At the SevenNet-0+D3(BJ) (machine-learned potential) level, Al2 In3 N8 Y3 (Cm) shows a V/N of 12.3 A^3/atom. According to PBEsol, a (101̄0) slab of N3 Sc2 Y1 (P3̄m1) (8.5 Å thin film) has a near-Fermi-level density of states (DOS, window half-width ≈ 0.2 eV) of 0.359 states/eV per atom. At the PBE level, a (010) surface slab of Fe1 Sb2 (ca. 13 Å thick, outermost antimony exchanged for tin) shows a near-Fermi-level density of states (DOS, window half-width ≈ 0.2 eV) of 0.804 states/eV per atom, a spin polarization near EF of -29.97 % and a maximum atom-resolved spin moment of 1.646 μB. At the PBEsol level, the neutral copper vacancy (V_Cu) in zincblende CuI (32-site supercell) shows a mean outward NN displacement Δr around the defect of -0.066 angstrom and a maximum change in position of a host atom of 0.066 angstrom. According to LDA, substitutional antimony on the selenium site (Sb_Se) (site 1 of 3) in Mo1 S5 Se3 W3 (P3m1) (1 of 9 replaced) (remark: doubtful) has a total spin magnetic moment of the cell of 0.001 μB and a maximum atom-resolved spin moment of 0.000 μB. At the rev-vdW-DF2 level, a (100) slab of Al4 Cu1 Ru1 (I422) (5.9 Å thin film) shows a near-Fermi-level density of states (DOS, window half-width ≈ 0.2 eV) of 0.634 states/eV per atom. According to PBE, the (10-10) surface of wurtzite InN (P63mc) (12.3 Å film) has an ionisation energy of 5.13 eV. At the MACE-MPA-0 (machine-learned potential) level, the neutral germanium vacancy (V_Ge) in Ge1 Si3 (R3̄m) (Ge-rich environment, 32 atoms per supercell) shows a defect formation energy of 2.63 eV. At the WC level, Cd1 Mg4 O5 (Immm) shows a calculated band gap Eg of 2.15 eV. According to PBEsol, Co1 In8 La2 (P4/mmm) has a near-Fermi-level density of states (DOS, window half-width ≈ 0.4 eV) of 0.470 states/eV per atom. According to r2SCAN, Hf1 Si4 Ti1 (C2/m) has a ΔEf of -0.54 eV atom⁻¹. At the PBE level, Co1 Ir3 Si4 (Pm) (remark: doubtful: it includes the strain energy of another functional's geometry) shows an energy of mixing ΔE_mix (reference states: IrSi and CoSi, both in space group Pnma) of 7.348 meV/atom. At the PBEsol level, SrBiSbO6 (P312) shows a ΔEf of -1.69 eV atom⁻¹. At the optB88-vdW level, a 2D sheet of Mo1 S4 Ta1 (Cm) (1-layer) shows a near-Fermi-level density of states (DOS, window half-width ≈ 0.2 eV) of 0.433 states/eV per atom. According to r²SCAN+D3(BJ), Pt1 Se1 Te1 (P3m1) has a near-Fermi-level density of states (DOS, window half-width ≈ 0.4 eV) of 0.280 states/eV per atom. According to PBEsol, a (001) slab of Nb2 Ta1 (Fmmm) (21.1 Å thin film) has a near-Fermi-level density of states (DOS, window half-width ≈ 0.2 eV) of 1.389 states/eV per atom. At the LDA level, Ga1 Ta1 Te4 (P2/m) shows a near-Fermi-level density of states (DOS, window half-width ≈ 0.2 eV) of 0.518 states/eV per atom. According to PBEsol, the (100) surface of LiFeP (P4/nmm) (9.2 Å film) (remark: doubtful) has a near-Fermi-level density of states (DOS, window half-width ≈ 0.2 eV) of 0.686 states/eV per atom. At the PBE+D3(BJ) level, a (001) slab of Al2 Cu1 Mg1 (Cmcm) (7.1 Å thin film) shows an electron work function of 4.16 eV. According to SevenNet-l3i5+D3(BJ) (machine-learned potential), Al1 O14 Sc2 Si4 Y1 (C2) has a V/N of 11.5 A^3/atom. At the PBE level, Ge2 Si4 W3 (C2/m) (remark: doubtful: it includes the strain energy of another functional's geometry) shows a ΔEf of -0.17 eV atom⁻¹. According to PBEsol, SiGeO4 (Pnc2) has a calculated largest eigenvalue gap in the neighborhood of the Fermi level of 3.314 eV and a calculated E_gap (HOMO-LUMO) of 3.314 eV. According to PBE, the (110) surface of β1-Cu3Al (Fm-3m) (4.1 Å film) has an electron work function of 4.66 eV. According to AM05, substitutional tin on the aluminum site (Sn_Al) (site 1 of 2) in Al2 As3 In1 (P3m1) (biaxial ε∥ = -1% in (0001) ({111} in cubic indices), 1/8 substitution) (remark: doubtful: it includes the strain energy of another functional's geometry) has an energy of substitution of 1.54 eV.